First-principles data

zinc-blende GaAs in F-43m, O on As's site, charge 0, spin 1/2, about C3v symmetry, nucleus: As with 4 Ga at 2.45 to 2.46 Å, 6.21 Å from the atom with the most spin, mean of 3 alike | HSE (remark: this charge is never the stable one; the isotropic part lacks core polarization; in a test radical the isotropic part was over 25% off the all-electron value) | isotropic ⁷⁵As hyperfine coupling a: 52.7 MHz | axial ⁷⁵As hyperfine coupling b (A∥ = a + 2b): 5.44 MHz